Relaxed structures from a DFT study of the etch step (*O)2SiF2 + HF(g) + H2O(g) → (*O)SiF3 + *OH + H2O(g) (HF breaking the Si-O back bond, with H2O as the proton's relay) on α-quartz SiO2(0001) with 9.7 F per nm²

They can include metastable forms, forms that only their symmetry keeps from distorting, and reference structures, such as a clean host or a free molecule. Many lattices were held, and may come from another functional. Learned potentials proposed many of the starting structures, and made any amorphous part.

A slab (15 F, 17 H, 71 O and 35 Si atoms), relaxed in r2SCAN+rVV10 with the first 56 atoms held:
138
Lattice="12.8783 0 0 -6.4392 11.153 0 0 0 25" pbc="T T F"
O 4.898 0.035 6
H 0.004 0.703 6.009
O 0.299 1.628 6
H 8.283 2.296 6.009
O 8.578 3.221 6
H 3.683 3.89 6.009
O 3.978 4.815 6
H -0.916 5.483 6.009
O -0.621 6.408 6
H 7.363 7.076 6.009
O 7.658 8.001 6
H 2.764 8.669 6.009
O 3.058 9.595 6
H -1.836 10.263 6.009
H 6.634 0.006 6.192
H 2.035 1.599 6.192
H 10.314 3.192 6.192
H 5.714 4.786 6.192
H 1.115 6.379 6.192
H -3.484 7.972 6.192
H 4.794 9.565 6.192
O 7.541 0.274 6.441
O 2.942 1.867 6.441
O -1.658 3.46 6.441
O 6.621 5.053 6.441
O 2.022 6.647 6.441
O -2.578 8.24 6.441
O 5.701 9.833 6.441
Si 4.106 0.968 7.098
Si -0.493 2.562 7.098
Si 7.786 4.155 7.098
Si 3.187 5.748 7.098
Si -1.413 7.341 7.098
Si 6.866 8.935 7.098
Si 2.267 10.528 7.098
O 9.677 0.513 7.697
O 5.077 2.107 7.697
O 0.478 3.7 7.697
O 8.757 5.293 7.697
O 4.157 6.887 7.697
O -0.442 8.48 7.697
O -5.042 10.073 7.697
O -0.869 1.538 8.291
O 7.41 3.131 8.291
O 2.81 4.724 8.291
O -1.789 6.317 8.291
O 6.49 7.911 8.291
O 1.891 9.504 8.291
O -2.709 11.097 8.291
Si 10.744 0.739 8.89
Si 6.144 2.333 8.89
Si 1.545 3.926 8.89
Si -3.054 5.519 8.89
Si 5.225 7.113 8.89
Si 0.625 8.706 8.89
Si -3.974 10.299 8.89
O 6.639 0.919 9.49
O 2.042 2.515 9.491
O 10.317 4.105 9.488
O 5.724 5.701 9.488
O 1.119 7.291 9.484
O -3.475 8.889 9.49
O 4.809 10.48 9.483
O 10.044 1.572 10.088
O 5.447 3.167 10.087
O 0.844 4.762 10.086
O 9.132 6.356 10.089
O 4.522 7.946 10.084
O -0.073 9.539 10.088
O -4.673 11.136 10.085
Si 1.713 1.477 10.687
Si 9.99 3.069 10.685
Si 5.397 4.664 10.684
Si 0.794 6.259 10.685
Si -3.8 7.854 10.691
Si 4.477 9.445 10.679
Si -0.131 11.035 10.686
O 4.839 0.144 11.295
O 0.243 1.743 11.296
O 8.523 3.331 11.303
O 3.93 4.926 11.299
O -0.663 6.53 11.318
O 7.608 8.114 11.298
O 3.006 9.721 11.277
O 7.394 0.076 11.87
O 2.798 1.678 11.87
O -1.8 3.265 11.865
O 6.482 4.856 11.868
O 1.893 6.455 11.855
O -2.709 8.048 11.868
O 5.559 9.635 11.863
Si 4.094 0.943 12.488
Si -0.494 2.555 12.484
Si 7.789 4.149 12.489
Si 3.199 5.755 12.479
Si -1.406 7.346 12.504
Si 6.879 8.944 12.484
Si 2.272 10.522 12.475
O 9.682 0.507 13.085
O 5.077 2.071 13.108
O 0.485 3.69 13.09
O 8.762 5.277 13.104
O 4.175 6.884 13.087
O -0.436 8.473 13.133
O -5.03 10.083 13.073
O -0.871 1.548 13.685
O 7.401 3.134 13.685
O 2.814 4.744 13.681
O -1.794 6.327 13.693
O 6.496 7.93 13.683
O 1.912 9.496 13.662
O -2.735 11.089 13.676
Si 10.801 0.648 14.235
Si 6.218 2.21 14.229
Si 1.593 3.876 14.236
Si -2.991 5.425 14.249
Si 5.295 7.035 14.235
Si 0.727 8.59 14.246
Si -3.936 10.212 14.272
F 6.798 0.808 14.639
F 10.466 4.009 14.628
F 5.854 5.616 14.636
F 1.304 7.159 14.574
F -3.485 8.754 14.641
F 4.927 10.387 14.632
F 2.168 2.475 14.697
F 10.173 1.277 15.522
F 5.589 2.831 15.536
F 0.961 4.512 15.517
F 9.26 6.031 15.545
F 4.658 7.655 15.522
F -4.696 10.911 15.457
F 0.186 9.181 15.581
F -2.241 10.415 16.27
H 3.972 0.102 16.696
H 2.717 1.674 16.708
H 4.163 2.155 16.885
O 3.532 1.492 17.192

A slab (15 F, 17 H, 71 O and 35 Si atoms), relaxed in r2SCAN+rVV10 with the first 56 atoms held:
138
Lattice="12.8783 0 0 -6.4392 11.153 0 0 0 25" pbc="T T F"
O 4.898 0.035 6
H 0.004 0.703 6.009
O 0.299 1.628 6
H 8.283 2.296 6.009
O 8.578 3.221 6
H 3.683 3.89 6.009
O 3.978 4.815 6
H -0.916 5.483 6.009
O -0.621 6.408 6
H 7.363 7.076 6.009
O 7.658 8.001 6
H 2.764 8.669 6.009
O 3.058 9.595 6
H -1.836 10.263 6.009
H 6.634 0.006 6.192
H 2.035 1.599 6.192
H 10.314 3.192 6.192
H 5.714 4.786 6.192
H 1.115 6.379 6.192
H -3.484 7.972 6.192
H 4.794 9.565 6.192
O 7.541 0.274 6.441
O 2.942 1.867 6.441
O -1.658 3.46 6.441
O 6.621 5.053 6.441
O 2.022 6.647 6.441
O -2.578 8.24 6.441
O 5.701 9.833 6.441
Si 4.106 0.968 7.098
Si -0.493 2.562 7.098
Si 7.786 4.155 7.098
Si 3.187 5.748 7.098
Si -1.413 7.341 7.098
Si 6.866 8.935 7.098
Si 2.267 10.528 7.098
O 9.677 0.513 7.697
O 5.077 2.107 7.697
O 0.478 3.7 7.697
O 8.757 5.293 7.697
O 4.157 6.887 7.697
O -0.442 8.48 7.697
O -5.042 10.073 7.697
O -0.869 1.538 8.291
O 7.41 3.131 8.291
O 2.81 4.724 8.291
O -1.789 6.317 8.291
O 6.49 7.911 8.291
O 1.891 9.504 8.291
O -2.709 11.097 8.291
Si 10.744 0.739 8.89
Si 6.144 2.333 8.89
Si 1.545 3.926 8.89
Si -3.054 5.519 8.89
Si 5.225 7.113 8.89
Si 0.625 8.706 8.89
Si -3.974 10.299 8.89
O 6.635 0.919 9.492
O 2.04 2.515 9.488
O 10.323 4.105 9.485
O 5.723 5.7 9.488
O 1.118 7.293 9.49
O -3.476 8.888 9.491
O 4.81 10.48 9.483
O 10.046 1.572 10.088
O 5.446 3.167 10.086
O 0.844 4.764 10.087
O 9.132 6.353 10.089
O 4.522 7.945 10.083
O -0.077 9.541 10.087
O -4.67 11.138 10.086
Si 1.719 1.479 10.689
Si 9.996 3.071 10.683
Si 5.392 4.664 10.683
Si 0.794 6.259 10.69
Si -3.809 7.85 10.687
Si 4.48 9.442 10.677
Si -0.133 11.036 10.689
O 4.847 0.148 11.319
O 0.251 1.742 11.305
O 8.527 3.336 11.294
O 3.925 4.929 11.296
O -0.667 6.532 11.318
O 7.593 8.1 11.283
O 3.006 9.715 11.272
O 7.402 0.076 11.865
O 2.812 1.688 11.862
O -1.794 3.266 11.863
O 6.478 4.853 11.867
O 1.887 6.457 11.864
O -2.724 8.043 11.874
O 5.558 9.63 11.865
Si 4.095 0.954 12.507
Si -0.486 2.563 12.488
Si 7.791 4.151 12.481
Si 3.195 5.749 12.485
Si -1.417 7.344 12.501
Si 6.878 8.93 12.477
Si 2.279 10.522 12.466
O 9.691 0.5 13.081
O 5.083 2.076 13.134
O 0.489 3.698 13.094
O 8.763 5.283 13.093
O 4.172 6.882 13.088
O -0.448 8.478 13.127
O -5.014 10.056 13.053
O -0.873 1.557 13.69
O 7.416 3.131 13.677
O 2.814 4.743 13.686
O -1.798 6.332 13.699
O 6.499 7.918 13.679
O 1.912 9.493 13.656
O -2.748 11.106 13.691
Si 10.811 0.644 14.231
Si 6.24 2.206 14.236
Si 1.611 3.845 14.241
Si -3 5.429 14.246
Si 5.297 7.024 14.233
Si 0.716 8.601 14.228
Si -3.968 10.251 14.282
F 6.851 0.792 14.599
F 2.185 2.436 14.639
F 10.449 4.012 14.634
F 5.856 5.604 14.628
F 1.27 7.181 14.617
F 4.937 10.383 14.627
F -3.447 8.836 14.73
F -4.771 10.927 15.437
F 10.158 1.253 15.518
F 0.98 4.475 15.526
F 9.243 6.04 15.536
F 4.666 7.647 15.522
F 5.69 2.774 15.592
F 0.169 9.246 15.552
F -2.352 10.859 16.453
H -1.511 11.038 16.886
H 0.511 10.983 16.904
H 6.468 1.186 17.444
O 6.317 0.237 17.509

A slab (15 F, 17 H, 71 O and 35 Si atoms), relaxed in r2SCAN+rVV10 with the first 56 atoms held:
138
Lattice="12.8783 0 0 -6.4392 11.153 0 0 0 25" pbc="T T F"
O 4.898 0.035 6
H 0.004 0.703 6.009
O 0.299 1.628 6
H 8.283 2.296 6.009
O 8.578 3.221 6
H 3.683 3.89 6.009
O 3.978 4.815 6
H -0.916 5.483 6.009
O -0.621 6.408 6
H 7.363 7.076 6.009
O 7.658 8.001 6
H 2.764 8.669 6.009
O 3.058 9.595 6
H -1.836 10.263 6.009
H 6.634 0.006 6.192
H 2.035 1.599 6.192
H 10.314 3.192 6.192
H 5.714 4.786 6.192
H 1.115 6.379 6.192
H -3.484 7.972 6.192
H 4.794 9.565 6.192
O 7.541 0.274 6.441
O 2.942 1.867 6.441
O -1.658 3.46 6.441
O 6.621 5.053 6.441
O 2.022 6.647 6.441
O -2.578 8.24 6.441
O 5.701 9.833 6.441
Si 4.106 0.968 7.098
Si -0.493 2.562 7.098
Si 7.786 4.155 7.098
Si 3.187 5.748 7.098
Si -1.413 7.341 7.098
Si 6.866 8.935 7.098
Si 2.267 10.528 7.098
O 9.677 0.513 7.697
O 5.077 2.107 7.697
O 0.478 3.7 7.697
O 8.757 5.293 7.697
O 4.157 6.887 7.697
O -0.442 8.48 7.697
O -5.042 10.073 7.697
O -0.869 1.538 8.291
O 7.41 3.131 8.291
O 2.81 4.724 8.291
O -1.789 6.317 8.291
O 6.49 7.911 8.291
O 1.891 9.504 8.291
O -2.709 11.097 8.291
Si 10.744 0.739 8.89
Si 6.144 2.333 8.89
Si 1.545 3.926 8.89
Si -3.054 5.519 8.89
Si 5.225 7.113 8.89
Si 0.625 8.706 8.89
Si -3.974 10.299 8.89
O 6.645 0.921 9.488
O 2.037 2.51 9.481
O 10.315 4.105 9.49
O 5.725 5.701 9.49
O 1.117 7.293 9.491
O -3.474 8.889 9.491
O 4.811 10.481 9.483
O 10.045 1.571 10.088
O 5.445 3.167 10.085
O 0.847 4.761 10.088
O 9.13 6.356 10.088
O 4.524 7.948 10.084
O -0.074 9.541 10.087
O -4.675 11.134 10.085
Si 1.706 1.478 10.68
Si 9.99 3.068 10.688
Si 5.395 4.663 10.685
Si 0.794 6.257 10.69
Si -3.801 7.853 10.689
Si 4.481 9.445 10.68
Si -0.13 11.038 10.683
O 4.84 0.154 11.289
O 0.239 1.741 11.294
O 8.522 3.323 11.305
O 3.926 4.929 11.294
O -0.668 6.521 11.317
O 7.608 8.114 11.299
O 3.009 9.723 11.278
O 7.393 0.074 11.871
O 2.796 1.685 11.856
O -1.799 3.266 11.866
O 6.48 4.85 11.869
O 1.887 6.455 11.865
O -2.711 8.047 11.869
O 5.562 9.634 11.865
Si 4.098 0.968 12.475
Si -0.49 2.559 12.484
Si 7.789 4.145 12.491
Si 3.196 5.748 12.483
Si -1.413 7.335 12.502
Si 6.877 8.936 12.488
Si 2.276 10.529 12.471
O 9.682 0.512 13.087
O 5.08 2.1 13.082
O 0.492 3.689 13.087
O 8.766 5.275 13.095
O 4.173 6.88 13.087
O -0.432 8.464 13.122
O -5.028 10.07 13.085
O -0.87 1.55 13.685
O 7.402 3.134 13.692
O 2.816 4.736 13.681
O -1.8 6.329 13.699
O 6.495 7.923 13.685
O 1.913 9.502 13.662
O -2.724 11.116 13.67
Si 10.805 0.652 14.236
Si 6.192 2.241 14.233
Si 1.61 3.843 14.237
Si 5.292 7.027 14.238
Si 0.728 8.591 14.226
Si -3.003 5.43 14.256
Si -3.923 10.232 14.257
F 6.748 0.82 14.648
F 2.184 2.435 14.647
F 10.452 4.016 14.644
F 5.853 5.609 14.635
F 1.297 7.179 14.619
F 4.927 10.388 14.629
F -3.368 8.817 14.655
F 10.17 1.274 15.523
F 5.559 2.846 15.532
F 0.977 4.476 15.518
F 9.226 6.046 15.532
F 4.653 7.652 15.52
F 0.156 9.224 15.547
F -4.622 10.885 15.494
H -1.044 10.635 16.331
O -1.988 10.711 16.521
H 4.342 0.341 17.07
H -2.472 9.273 17.228
F -2.719 8.437 17.591

A slab (15 F, 15 H, 70 O and 35 Si atoms), relaxed in r2SCAN+rVV10 with the first 56 atoms held:
135
Lattice="12.8783 0 0 -6.4392 11.153 0 0 0 25" pbc="T T F"
O 4.898 0.035 6
H 0.004 0.703 6.009
O 0.299 1.628 6
H 8.283 2.296 6.009
O 8.578 3.221 6
H 3.683 3.89 6.009
O 3.978 4.815 6
H -0.916 5.483 6.009
O -0.621 6.408 6
H 7.363 7.076 6.009
O 7.658 8.001 6
H 2.764 8.669 6.009
O 3.058 9.595 6
H -1.836 10.263 6.009
H 6.634 0.006 6.192
H 2.035 1.599 6.192
H 10.314 3.192 6.192
H 5.714 4.786 6.192
H 1.115 6.379 6.192
H -3.484 7.972 6.192
H 4.794 9.565 6.192
O 7.541 0.274 6.441
O 2.942 1.867 6.441
O -1.658 3.46 6.441
O 6.621 5.053 6.441
O 2.022 6.647 6.441
O -2.578 8.24 6.441
O 5.701 9.833 6.441
Si 4.106 0.968 7.098
Si -0.493 2.562 7.098
Si 7.786 4.155 7.098
Si 3.187 5.748 7.098
Si -1.413 7.341 7.098
Si 6.866 8.935 7.098
Si 2.267 10.528 7.098
O 9.677 0.513 7.697
O 5.077 2.107 7.697
O 0.478 3.7 7.697
O 8.757 5.293 7.697
O 4.157 6.887 7.697
O -0.442 8.48 7.697
O -5.042 10.073 7.697
O -0.869 1.538 8.291
O 7.41 3.131 8.291
O 2.81 4.724 8.291
O -1.789 6.317 8.291
O 6.49 7.911 8.291
O 1.891 9.504 8.291
O -2.709 11.097 8.291
Si 10.744 0.739 8.89
Si 6.144 2.333 8.89
Si 1.545 3.926 8.89
Si -3.054 5.519 8.89
Si 5.225 7.113 8.89
Si 0.625 8.706 8.89
Si -3.974 10.299 8.89
O 6.681 0.925 9.465
O 2.047 2.525 9.52
O 10.318 4.112 9.499
O 5.717 5.699 9.489
O 1.111 7.293 9.496
O -3.445 8.893 9.474
O 4.806 10.489 9.511
O 10.033 1.575 10.078
O 5.441 3.166 10.085
O 0.817 4.756 10.069
O 9.117 6.371 10.077
O 4.529 7.95 10.089
O -0.081 9.547 10.077
O -4.68 11.132 10.084
Si 1.71 1.469 10.703
Si 9.98 3.066 10.685
Si 5.379 4.663 10.683
Si 0.75 6.245 10.674
Si -3.793 7.872 10.676
Si 4.469 9.442 10.699
Si -0.129 11.05 10.656
O 4.835 0.227 11.203
O 0.235 1.732 11.303
O 8.507 3.332 11.289
O 3.908 4.94 11.286
O -0.725 6.502 11.271
O 7.628 8.218 11.267
O 2.992 9.706 11.295
O 7.373 0.071 11.865
O 2.773 1.616 11.914
O -1.819 3.245 11.874
O 6.466 4.86 11.866
O 1.814 6.41 11.876
O -2.731 8.041 11.879
O 5.539 9.616 11.905
Si 4.143 0.969 12.466
Si -0.51 2.537 12.492
Si 7.786 4.165 12.472
Si 3.133 5.715 12.478
Si -1.42 7.331 12.477
Si 6.83 8.86 12.512
Si 2.25 10.524 12.477
O 5.08 2.163 13.048
O 9.659 0.513 13.077
O 0.45 3.674 13.113
O 8.779 5.293 13.061
O 4.04 6.876 13.123
O -0.405 8.444 13.05
O -5.169 9.89 13.406
O 6.456 7.663 13.525
O -2.522 11.008 13.615
O 11.99 1.521 13.688
O 7.416 3.174 13.695
O 2.789 4.676 13.661
O -1.788 6.336 13.696
O 1.879 9.527 13.691
Si 10.769 0.645 14.236
Si 6.183 2.301 14.214
Si -2.994 5.428 14.227
Si 5.214 6.939 14.219
Si 0.671 8.628 14.23
Si 1.58 3.814 14.252
H -2.149 11.147 14.49
F 6.698 0.865 14.625
F 10.448 4.014 14.626
F 5.675 5.495 14.645
F 4.878 10.381 14.649
F 2.137 2.408 14.676
F 1.237 7.237 14.696
F -3.319 8.777 14.908
Si -4.597 9.693 14.904
F 10.135 1.282 15.516
F 5.532 2.899 15.504
F 0.971 4.481 15.53
F 9.228 6.041 15.508
F 4.7 7.667 15.5
F -0.015 9.297 15.47
F -4.284 11.053 15.61
F 7.227 8.983 15.824

A slab (15 F, 17 H, 71 O and 35 Si atoms), relaxed in r2SCAN+rVV10 with the first 56 atoms held:
138
Lattice="12.8783 0 0 -6.4392 11.153 0 0 0 25" pbc="T T F"
O 4.898 0.035 6
H 0.004 0.703 6.009
O 0.299 1.628 6
H 8.283 2.296 6.009
O 8.578 3.221 6
H 3.683 3.89 6.009
O 3.978 4.815 6
H -0.916 5.483 6.009
O -0.621 6.408 6
H 7.363 7.076 6.009
O 7.658 8.001 6
H 2.764 8.669 6.009
O 3.058 9.595 6
H -1.836 10.263 6.009
H 6.634 0.006 6.192
H 2.035 1.599 6.192
H 10.314 3.192 6.192
H 5.714 4.786 6.192
H 1.115 6.379 6.192
H -3.484 7.972 6.192
H 4.794 9.565 6.192
O 7.541 0.274 6.441
O 2.942 1.867 6.441
O -1.658 3.46 6.441
O 6.621 5.053 6.441
O 2.022 6.647 6.441
O -2.578 8.24 6.441
O 5.701 9.833 6.441
Si 4.106 0.968 7.098
Si -0.493 2.562 7.098
Si 7.786 4.155 7.098
Si 3.187 5.748 7.098
Si -1.413 7.341 7.098
Si 6.866 8.935 7.098
Si 2.267 10.528 7.098
O 9.677 0.513 7.697
O 5.077 2.107 7.697
O 0.478 3.7 7.697
O 8.757 5.293 7.697
O 4.157 6.887 7.697
O -0.442 8.48 7.697
O -5.042 10.073 7.697
O -0.869 1.538 8.291
O 7.41 3.131 8.291
O 2.81 4.724 8.291
O -1.789 6.317 8.291
O 6.49 7.911 8.291
O 1.891 9.504 8.291
O -2.709 11.097 8.291
Si 10.744 0.739 8.89
Si 6.144 2.333 8.89
Si 1.545 3.926 8.89
Si -3.054 5.519 8.89
Si 5.225 7.113 8.89
Si 0.625 8.706 8.89
Si -3.974 10.299 8.89
O 6.636 0.92 9.494
O 2.042 2.515 9.492
O 10.316 4.105 9.491
O 5.725 5.702 9.49
O 1.118 7.292 9.487
O -3.474 8.889 9.491
O 4.808 10.48 9.483
O 10.045 1.572 10.089
O 5.448 3.169 10.087
O 0.844 4.761 10.086
O 9.131 6.355 10.089
O 4.522 7.947 10.084
O -0.073 9.539 10.089
O -4.673 11.136 10.085
Si 1.713 1.477 10.688
Si 9.991 3.069 10.688
Si 5.398 4.665 10.685
Si 0.793 6.258 10.686
Si -3.8 7.853 10.69
Si 4.477 9.445 10.68
Si -0.132 11.034 10.689
O 4.838 0.137 11.301
O 0.243 1.742 11.297
O 8.525 3.329 11.309
O 3.931 4.929 11.3
O -0.666 6.525 11.318
O 7.608 8.113 11.296
O 3.006 9.719 11.28
O 7.395 0.075 11.871
O 2.798 1.675 11.871
O -1.799 3.265 11.868
O 6.481 4.855 11.871
O 1.89 6.454 11.857
O -2.711 8.046 11.87
O 5.56 9.634 11.862
Si 4.093 0.942 12.492
Si -0.493 2.554 12.485
Si 7.788 4.148 12.493
Si 3.198 5.754 12.481
Si -1.408 7.343 12.504
Si 6.88 8.943 12.483
Si 2.271 10.521 12.477
O 9.682 0.504 13.09
O 5.078 2.071 13.104
O 0.487 3.688 13.093
O 8.76 5.277 13.109
O 4.172 6.885 13.091
O -0.435 8.469 13.128
O -5.028 10.081 13.072
O -0.872 1.549 13.687
O 7.398 3.137 13.692
O 2.814 4.742 13.681
O -1.796 6.326 13.696
O 6.497 7.928 13.68
O 1.911 9.494 13.665
O -2.739 11.096 13.687
Si 10.805 0.643 14.236
Si 6.215 2.209 14.23
Si 1.595 3.874 14.239
Si 5.292 7.041 14.238
Si 0.723 8.59 14.244
Si -2.994 5.426 14.254
Si -3.943 10.216 14.276
F 6.8 0.809 14.638
F 10.459 4.011 14.643
F 1.301 7.161 14.58
F 4.937 10.383 14.629
F 2.169 2.474 14.702
F 5.845 5.623 14.653
F -3.486 8.761 14.651
F 10.18 1.263 15.528
F 5.577 2.826 15.534
F 0.962 4.514 15.518
F 9.255 6.035 15.548
F 4.66 7.675 15.521
F -4.707 10.911 15.459
F 0.173 9.183 15.575
F -2.252 10.426 16.304
H 3.958 0.109 16.732
H 2.674 1.676 16.797
H 4.123 2.171 16.88
O 3.516 1.511 17.238

A slab (15 F, 17 H, 71 O and 35 Si atoms), relaxed in r2SCAN+rVV10 with the first 56 atoms held:
138
Lattice="12.8783 0 0 -6.4392 11.153 0 0 0 25" pbc="T T F"
O 4.898 0.035 6
H 0.004 0.703 6.009
O 0.299 1.628 6
H 8.283 2.296 6.009
O 8.578 3.221 6
H 3.683 3.89 6.009
O 3.978 4.815 6
H -0.916 5.483 6.009
O -0.621 6.408 6
H 7.363 7.076 6.009
O 7.658 8.001 6
H 2.764 8.669 6.009
O 3.058 9.595 6
H -1.836 10.263 6.009
H 6.634 0.006 6.192
H 2.035 1.599 6.192
H 10.314 3.192 6.192
H 5.714 4.786 6.192
H 1.115 6.379 6.192
H -3.484 7.972 6.192
H 4.794 9.565 6.192
O 7.541 0.274 6.441
O 2.942 1.867 6.441
O -1.658 3.46 6.441
O 6.621 5.053 6.441
O 2.022 6.647 6.441
O -2.578 8.24 6.441
O 5.701 9.833 6.441
Si 4.106 0.968 7.098
Si -0.493 2.562 7.098
Si 7.786 4.155 7.098
Si 3.187 5.748 7.098
Si -1.413 7.341 7.098
Si 6.866 8.935 7.098
Si 2.267 10.528 7.098
O 9.677 0.513 7.697
O 5.077 2.107 7.697
O 0.478 3.7 7.697
O 8.757 5.293 7.697
O 4.157 6.887 7.697
O -0.442 8.48 7.697
O -5.042 10.073 7.697
O -0.869 1.538 8.291
O 7.41 3.131 8.291
O 2.81 4.724 8.291
O -1.789 6.317 8.291
O 6.49 7.911 8.291
O 1.891 9.504 8.291
O -2.709 11.097 8.291
Si 10.744 0.739 8.89
Si 6.144 2.333 8.89
Si 1.545 3.926 8.89
Si -3.054 5.519 8.89
Si 5.225 7.113 8.89
Si 0.625 8.706 8.89
Si -3.974 10.299 8.89
O 6.659 0.922 9.477
O 2.05 2.526 9.516
O 10.33 4.111 9.488
O 5.715 5.699 9.487
O 1.11 7.292 9.496
O -3.447 8.889 9.47
O 4.812 10.49 9.51
O 10.029 1.574 10.076
O 5.44 3.166 10.084
O 0.81 4.755 10.067
O 9.124 6.368 10.082
O 4.528 7.949 10.086
O -0.081 9.544 10.08
O -4.663 11.135 10.093
Si 1.736 1.476 10.711
Si 9.982 3.069 10.674
Si 5.374 4.662 10.68
Si 0.746 6.245 10.673
Si -3.79 7.872 10.676
Si 4.47 9.441 10.694
Si -0.139 11.044 10.672
O 4.837 0.192 11.26
O 0.257 1.733 11.312
O 8.509 3.353 11.261
O 3.899 4.93 11.279
O -0.722 6.514 11.282
O 7.627 8.209 11.263
O 2.993 9.706 11.283
O 7.384 0.068 11.861
O 2.808 1.651 11.905
O -1.818 3.237 11.866
O 6.456 4.86 11.866
O 1.81 6.404 11.875
O -2.731 8.051 11.882
O 5.534 9.602 11.906
Si 4.129 0.94 12.521
Si -0.506 2.538 12.488
Si 7.785 4.168 12.456
Si 3.125 5.699 12.473
Si -1.424 7.34 12.485
Si 6.82 8.835 12.508
Si 2.259 10.523 12.469
O 8.772 5.306 13.043
O 9.673 0.504 13.073
O 5.111 2.093 13.125
O 0.437 3.685 13.115
O 4.031 6.859 13.12
O -0.414 8.449 13.085
O -5.191 9.861 13.414
O 6.446 7.629 13.51
O 11.994 1.526 13.689
O 7.446 3.164 13.666
O 2.784 4.661 13.658
O -1.801 6.347 13.703
O 1.903 9.507 13.676
O -2.64 11.025 13.666
Si 10.77 0.657 14.238
Si 6.264 2.245 14.238
Si -3.014 5.437 14.217
Si 5.205 6.917 14.215
Si 0.713 8.593 14.216
Si 1.563 3.821 14.256
H 4.164 0.012 14.582
F 6.9 0.841 14.589
F 10.427 4.025 14.626
F 1.277 7.19 14.648
F 2.099 2.415 14.708
F 5.662 5.478 14.656
F 4.879 10.401 14.683
Si -4.66 9.7 14.925
F -3.332 8.863 15.025
F 10.123 1.312 15.503
F 0.952 4.509 15.523
F 9.201 6.057 15.493
F 4.682 7.655 15.489
F 0.09 9.223 15.521
F 5.703 2.865 15.558
F -4.51 11.076 15.662
F 7.186 8.912 15.813
O 4.711 0.19 16.1
H -1.145 10.607 16.324
H 3.985 0.187 16.732

A slab (15 F, 17 H, 71 O and 35 Si atoms), relaxed in r2SCAN+rVV10 with the first 56 atoms held:
138
Lattice="12.8783 0 0 -6.4392 11.153 0 0 0 25" pbc="T T F"
O 4.898 0.035 6
H 0.004 0.703 6.009
O 0.299 1.628 6
H 8.283 2.296 6.009
O 8.578 3.221 6
H 3.683 3.89 6.009
O 3.978 4.815 6
H -0.916 5.483 6.009
O -0.621 6.408 6
H 7.363 7.076 6.009
O 7.658 8.001 6
H 2.764 8.669 6.009
O 3.058 9.595 6
H -1.836 10.263 6.009
H 6.634 0.006 6.192
H 2.035 1.599 6.192
H 10.314 3.192 6.192
H 5.714 4.786 6.192
H 1.115 6.379 6.192
H -3.484 7.972 6.192
H 4.794 9.565 6.192
O 7.541 0.274 6.441
O 2.942 1.867 6.441
O -1.658 3.46 6.441
O 6.621 5.053 6.441
O 2.022 6.647 6.441
O -2.578 8.24 6.441
O 5.701 9.833 6.441
Si 4.106 0.968 7.098
Si -0.493 2.562 7.098
Si 7.786 4.155 7.098
Si 3.187 5.748 7.098
Si -1.413 7.341 7.098
Si 6.866 8.935 7.098
Si 2.267 10.528 7.098
O 9.677 0.513 7.697
O 5.077 2.107 7.697
O 0.478 3.7 7.697
O 8.757 5.293 7.697
O 4.157 6.887 7.697
O -0.442 8.48 7.697
O -5.042 10.073 7.697
O -0.869 1.538 8.291
O 7.41 3.131 8.291
O 2.81 4.724 8.291
O -1.789 6.317 8.291
O 6.49 7.911 8.291
O 1.891 9.504 8.291
O -2.709 11.097 8.291
Si 10.744 0.739 8.89
Si 6.144 2.333 8.89
Si 1.545 3.926 8.89
Si -3.054 5.519 8.89
Si 5.225 7.113 8.89
Si 0.625 8.706 8.89
Si -3.974 10.299 8.89
O 6.639 0.919 9.489
O 2.042 2.515 9.49
O 10.318 4.105 9.488
O 5.724 5.701 9.488
O 1.119 7.291 9.484
O -3.475 8.889 9.49
O 4.809 10.481 9.483
O 10.044 1.572 10.087
O 5.447 3.167 10.087
O 0.843 4.762 10.086
O 9.132 6.356 10.089
O 4.522 7.946 10.084
O -0.073 9.539 10.088
O -4.673 11.137 10.085
Si 1.713 1.477 10.687
Si 9.99 3.069 10.685
Si 5.397 4.664 10.685
Si 0.794 6.259 10.685
Si -3.801 7.853 10.691
Si 4.477 9.444 10.68
Si -0.13 11.035 10.686
O 4.839 0.145 11.295
O 0.244 1.743 11.297
O 8.523 3.331 11.302
O 3.93 4.926 11.299
O -0.663 6.531 11.318
O 7.607 8.113 11.297
O 3.006 9.721 11.277
O 7.394 0.076 11.869
O 2.798 1.678 11.87
O -1.799 3.265 11.864
O 6.482 4.856 11.868
O 1.893 6.455 11.855
O -2.709 8.048 11.868
O 5.559 9.634 11.863
Si 4.094 0.944 12.488
Si -0.494 2.555 12.484
Si 7.789 4.149 12.489
Si 3.199 5.754 12.48
Si -1.406 7.347 12.504
Si 6.879 8.944 12.484
Si 2.272 10.522 12.475
O 9.682 0.507 13.086
O 5.077 2.07 13.109
O 0.485 3.69 13.091
O 8.763 5.278 13.103
O 4.175 6.884 13.087
O -0.436 8.474 13.133
O -5.03 10.082 13.073
O -0.872 1.547 13.685
O 7.402 3.134 13.685
O 2.814 4.744 13.682
O -1.794 6.327 13.693
O 6.496 7.929 13.683
O 1.912 9.496 13.662
O -2.735 11.089 13.675
Si 10.801 0.648 14.236
Si 6.219 2.209 14.23
Si 1.593 3.876 14.236
Si -2.991 5.425 14.248
Si 5.295 7.034 14.236
Si 0.726 8.59 14.246
Si -3.936 10.212 14.271
F 6.8 0.808 14.638
F 10.466 4.009 14.627
F 5.854 5.616 14.637
F 1.304 7.159 14.573
F -3.482 8.755 14.641
F 4.927 10.387 14.633
F 2.168 2.474 14.697
F 10.173 1.277 15.522
F 5.592 2.831 15.536
F 0.961 4.511 15.519
F 9.259 6.03 15.545
F 4.658 7.656 15.522
F -4.695 10.911 15.457
F 0.185 9.18 15.581
F -2.236 10.42 16.274
H 3.972 0.107 16.699
H 2.722 1.682 16.693
H 4.166 2.158 16.899
O 3.526 1.497 17.192
